Simulation summary

crystal	system	theory	remark	log10 of the desorption rate constant in s⁻¹ at 200 °C	log10 of the desorption rate constant in s⁻¹ at 300 °C	log10 of the desorption rate constant in s⁻¹ at 400 °C
PhEt adsorbed on Ru(10-15)	PhEt: ethylbenzene	detailed balance with unit sticking on r²SCAN+rVV10//rev-vdW-DF2	the same calculation in rev-vdW-DF2 missed its lab check on binding energies	-15.4	-9.5	-5.5
MoOCl2 adsorbed on Mo(111)	-	detailed balance with unit sticking on r²SCAN+rVV10//rev-vdW-DF2	the same calculation in rev-vdW-DF2 missed its lab check on binding energies	-53.5	-40.9	-32.1